| crystal | symmetry | system | method | remark | result |
|---|---|---|---|---|---|
| HgGaSbTe | R3m, no. 160 | - | PET-OMAD-S (machine-learned potential) | - | softest optical mode frequency at q = 0 (negative if unstable) 24.25 cm-1 |
| Sc$_{3}$RhAu$_{2}$ (110) surface | P4/mmm, no. 123 | film thickness 9.3 Å | r2SCAN+SOC | doubtful | density of states within about 0.2 eV of the Fermi energy 0.650 states/eV per atom |
| MnCoPtZn | F-43m | Ga substituting for Co, 1 in 8 | DFT-r2SCAN | - | substitution energy E$_{sub}$ -0.50 eV |
| HZO | P4/nbm, no. 125 | - | DFT-r2SCAN | - | volume per atom 11.1 Å³/atom |
| UCoGe | Pnma | - | DFT-PBEsol | - | E$_{f}$ -0.34 eV atom⁻¹ |
| La$_{5}$Sn$_{3}$Br | P6$_{3}$/mcm, no. 193 | $\mathrm{V_{Br}}^{×}$, pure-element reservoirs, 36-atom supercell | optPBE-vdW | doubtful: it includes the strain energy of another functional's geometry | formation energy E$_{f}$ 3.63 eV |
| Sc2NbSi2 | P4/mbm | Hf substituting for Nb, 1 in 6 | MS-B86bl | doubtful: it includes the strain energy of another functional's geometry | substitution energy E$_{sub}$ -0.14 eV |
| NbFe$_{2}$ | Fd$\bar{3}$m, no. 227 | $\mathrm{V_{Nb}}^{×}$, 24-atom supercell, Fe-rich conditions | DFT-r2SCAN | - | formation energy E$_{f}$ 2.94 eV |
| GaAl$_{5}$P$_{3}$As$_{3}$ | Pmm2, no. 25 | $\mathrm{V_{As}}^{×}$ (site 1 of 3), pure-element reservoirs, 24-atom supercell | DFT-r2SCAN | doubtful: it includes the strain energy of another functional's geometry | formation energy E$_{f}$ 4.44 eV |
| WMo$_{2}$VSe$_{8}$ | Pmm2, no. 25 | $\mathrm{Vac_{Se}}^{×}$ (next to 1 Mo and 2 V), supercell size: 24 atoms | MS-PBEl | - | density of states within about 0.4 eV of the Fermi energy 0.241 states/eV per atom; spin polarisation in the vicinity of the Fermi level 18.74 %; net μ$_{spin}$ per cell 2.012 μB; largest on-site spin moment 1.215 μB |
| A15 Cr$_{3}$Ge | - | $\mathrm{Mn_{Ge}}$, site fraction 1/8 | r2SCAN+rVV10 | doubtful | net μ$_{spin}$ per cell 2.66 μB |
| AlB$_{2}$N$_{2}$P (100) surface | I$\bar{4}$m2, no. 119 | film thickness 5.9 Å | DFT-HSE06 | doubtful: the cells may differ in a second way, such as a distortion that only some of them made, so their differences needn't come from the stated change | EA 3.55 eV |
| W4SiSe7 | Cm | far pair | DFT (LDA) | - | largest on-site spin moment 0.000 μB |
| CaMg2Zn9 | C2/m | (100) surface, 12.7 Å film | DFT-PBEsol | - | surface energy per unit area 1.05 J/m² |
| Ti$_{8}$Ir$_{2}$Ga (110) surface | C2/m, no. 12 | film thickness 8.2 Å | DFT-PBEsol | - | WF 3.52 eV |
| Ag$_{4}$TeO$_{4}$S | P2$_{1}$3, no. 198 | - | DFT-HSE06 | - | computed maximum bandgap in the neighbourhood of the Fermi energy 1.816 eV; computed E$_{LUMO}$ − E$_{HOMO}$ 1.816 eV |
| YTaN$_{2}$ | P6$_{3}$/mmc, no. 194 | $\mathrm{Gd_{Y}}$, site fraction 1/8 | DFT-r2SCAN | - | substitution energy E$_{sub}$ 0.46 eV |
| TiMoCu | P4/nmm | Ta substituting for Ti, 1 in 8 | optB88-vdW | - | density of states within about 0.4 eV of the Fermi energy 0.610 states/eV per atom |
| Rb2AgVSe4 | Fddd | (100) surface, 7.4 Å film | DFT-HSE06 | - | computed VBM–CBM gap 0.28 eV |
| Cs2CeCl6 | Fm-3m | (111) surface, 6.1 Å film | DFT-HSE06 | - | ionization potential (IP) 7.95 eV |
| delafossite CuGaO2 | R-3m | Re substituting for Ga, 25% Re | PBEsol+SOC | - | computed E$_{LUMO}$ − E$_{HOMO}$ 0.000 eV |
| Zr$_{2}$TiCu (110) surface | P4/mmm, no. 123 | film thickness 8.7 Å | DFT-HSE06 | doubtful: it includes the strain energy of another functional's geometry | surface energy per unit area 1.72 J/m² |
| auricupride (AuCu$_{3}$) | - | $\mathrm{Mg_{Cu}}$, site fraction 1/24 | r2SCAN+rVV10 | - | substitution energy E$_{sub}$ -0.53 eV |
| Nb$_{5}$Al | C2/m, no. 12 | $\mathrm{Sn_{Al}}$, site fraction 1/4 | DFT-HSE06 | - | substitution energy E$_{sub}$ -0.13 eV |